Computed values

At the r2SCAN level, Zn3MnSe4 (zinc manganese selenide) (P-43m) shows a mean free path above which phonons carry half of the heat at 300 K (Boltzmann transport, r²SCAN) of 148.8 nm and a τ_4ph⁻¹/τ_tot⁻¹ for heat-carrying modes (r2SCAN-BTE, T = 300 K) of 16.5 %.
At the r2SCAN+rVV10, with independent particles level, Tb3Ni13B2 (terbium nickel boride) (P6/mmm) shows a k (film, λ = 365 nm) of 2.66 and a thin-film refractive index (n) at λ = 365 nm of 1.80.